Computed values

When an O atom (bonded to 3 Ga; 3.60 Å from the defect) at interstitial H (charge -1; as H on metal; nearest metals Ga at 1.7 Å, Ga at 1.8 Å, Ga at 2.7 Å, Ga at 2.9 Å and Zn at 3.2 Å) in a-In–Ga–Zn–O with cation ratio In:Ga:Zn = 1:4:1 is calculated with LAK on r2SCAN geometries (remark: such values missed their lab check; a learned potential made the glass; usually not the lowest form at this charge), the ¹⁷O C_Q is 5.01 MHz.
We ran r2SCAN meta-GGA on an O atom (bonded to 1 In and 2 Zn; to 1 In, 1 Ga and 2 Zn without the defect; 2.79 Å from the defect) at interstitial H (charge -1; as a hydroxyl; nearest metals Zn at 2.3 Å, Zn at 2.4 Å, Ga at 2.6 Å, Zn at 2.6 Å and In at 3.0 Å) in a-In–Ga–Zn–O with cation ratio In:Ga:Zn = 1:3:6 (remark: such values missed their lab check; a learned potential made the glass; metals trap two of the electrons, and in HSE06 such forms are almost never as stable as charge +1; includes a lasting rearrangement of the glass) and found that its ¹⁷O C_Q is -3.68 MHz and its ηQ is 0.80.
When an O atom (bonded to 2 Ga and 1 Zn; 2.94 Å from the defect) at interstitial H (charge -1; as H on metal; nearest metals Ga at 1.5 Å, Zn at 2.0 Å, Ga at 3.0 Å, Ga at 3.3 Å and Ga at 3.3 Å) in amorphous Ga-Zn oxide (Ga:Zn = 5:1) is calculated with LAK on r2SCAN geometries (remark: such values missed their lab check; a learned potential made the glass; usually not the lowest form at this charge; includes a lasting rearrangement of the glass), the ¹⁷O C_Q is 5.24 MHz.
We ran HSE06 on r2SCAN geometries on an O atom (bonded to 3 In and 1 Ga; 2.95 Å from the defect) at an O vacancy holding one H (charge -1; as H on metal; the missing O was bonded to 4 In; nearest metals In at 2.0 Å, In at 2.2 Å, In at 2.4 Å, In at 2.6 Å and Ga at 3.4 Å) in amorphous InGaO_x (In/Ga = 2/1) (remark: such values missed their lab check; a learned potential made the glass; it may ionize in a larger cell; metals trap two of the electrons, and in HSE06 such forms are almost never as stable as charge +1; includes a lasting rearrangement of the glass) and found that its ¹⁷O C_Q is 3.56 MHz.
When an O atom (bonded to 4 In; 3.53 Å from the defect) at interstitial H (charge -1; as a hydroxyl; nearest metals Zn at 2.3 Å, Ga at 2.6 Å, In at 2.7 Å, In at 2.7 Å and In at 2.8 Å) in a-In–Ga–Zn–O with cation ratio In:Ga:Zn = 1:2:1 is calculated with LAK on r2SCAN geometries (remark: such values missed their lab check; a learned potential made the glass; metals trap two of the electrons, and in HSE06 such forms are almost never as stable as charge +1; includes a lasting rearrangement of the glass), the ¹⁷O C_Q is -1.73 MHz.
When an O atom (bonded to 1 In and 2 Ga; 3.34 Å from the defect) at an O vacancy holding one H (charge -1; as H on metal; the missing O was bonded to 2 In and 2 Zn; nearest metals In at 1.7 Å, In at 2.1 Å, Zn at 2.3 Å, Zn at 2.3 Å and In at 3.2 Å) in a-In–Ga–Zn–O with cation ratio In:Ga:Zn = 4:2:3 is calculated with HSE06 on r2SCAN geometries (remark: such values missed their lab check; a learned potential made the glass; metals trap two of the electrons, and in HSE06 such forms are almost never as stable as charge +1), the ¹⁷O C_Q is 5.16 MHz.
When an O atom (bonded to 3 Ga; 2.80 Å from the defect) at an O vacancy (charge 0; the missing O was bonded to 1 In and 2 Ga; nearest metals Ga at 1.4 Å, In at 2.0 Å, Ga at 2.7 Å, Ga at 2.9 Å and Ga at 3.3 Å) in amorphous InGaO_x (In/Ga = 1/5) is calculated with r2SCAN meta-GGA (remark: such values missed their lab check; a learned potential made the glass), the ¹⁷O C_Q is 4.12 MHz and the ηQ is 0.07.
When an O atom (bonded to 2 In and 2 Zn; 3.31 Å from the defect) at an O vacancy (charge +2; the missing O was bonded to 1 In and 3 Zn; nearest metals Zn at 1.6 Å, Zn at 2.2 Å, Zn at 2.2 Å, In at 3.2 Å and In at 3.3 Å) in amorphous InZnO_x (In/Zn = 1/2) is calculated with HSE06 on r2SCAN geometries (remark: such values missed their lab check; a learned potential made the glass; includes a lasting rearrangement of the glass), the ¹⁷O C_Q is 2.19 MHz.
When an O atom (bonded to 2 Ga and 1 Zn; 2.91 Å from the defect) at an O vacancy (charge 0; the missing O was bonded to 3 Ga; nearest metals Ga at 1.6 Å, Ga at 1.7 Å, Zn at 3.4 Å, Zn at 3.4 Å and Ga at 3.5 Å) in amorphous Ga-Zn oxide (Ga:Zn = 2:1) is calculated with HSE06 on r2SCAN geometries (remark: such values missed their lab check; a learned potential made the glass; includes a lasting rearrangement of the glass), the ¹⁷O C_Q is -4.92 MHz.
We ran LAK on r2SCAN geometries on an O atom (bonded to 3 In; 2.81 Å from the defect) at an O vacancy holding one H (charge +1; as H on metal; the missing O was bonded to 4 In; nearest metals In at 2.1 Å, In at 2.1 Å, In at 2.4 Å, In at 2.5 Å and In at 3.5 Å) in amorphous form of In2O3 (remark: such values missed their lab check; a learned potential made the glass) and found that its ¹⁷O C_Q is 4.68 MHz.
When an O atom (bonded to 1 In and 2 Ga; 3.39 Å from the defect) at an O vacancy with one H 2.9 Å away (charge -1; as H on metal; the missing O was bonded to 1 In and 2 Ga; the metals nearest to the vacant site are Ga at 1.4 Å, Ga at 1.6 Å, In at 2.2 Å, Ga at 2.8 Å and Ga at 3.5 Å) in amorphous In-Ga-Zn oxide (In:Ga:Zn = 2:3:1) is calculated with HSE06 on r2SCAN geometries (remark: such values missed their lab check; a learned potential made the glass; metals trap two of the electrons, and in HSE06 such forms are almost never as stable as charge +1), the ¹⁷O C_Q is 5.32 MHz.
We ran LAK on r2SCAN geometries on an O atom (bonded to 1 Ga and 3 Zn; 3.28 Å from the defect) at an O vacancy (charge +2; the missing O was bonded to 1 Ga and 3 Zn; nearest metals Ga at 2.1 Å, Zn at 2.3 Å, Zn at 2.4 Å, Zn at 2.5 Å and Zn at 3.2 Å) in amorphous GaZnO_x (Ga/Zn = 1/2) (remark: such values missed their lab check; a learned potential made the glass) and found that its ¹⁷O C_Q is -3.51 MHz.